DFT results

Within r²SCAN, Ru (space group Fm-3m) (under a constant hydrostatic pressure of 4 GPa, in tension along [100], other stresses relaxed, stress and strain counted from the hydrostatic state) (remark: past the first instability in r2SCAN) is found to have a dilatation at 7.5% applied strain in tension of 3.0 %, a dilatation at 10% applied strain in tension of 4.3 %, a dilatation at 12.5% applied strain in tension of 5.5 %, a dilatation at 15% applied strain in tension of 6.9 %, a dilatation at 17.5% applied strain in tension of 8.2 % and a dilatation at 20% applied strain in tension of 9.4 %.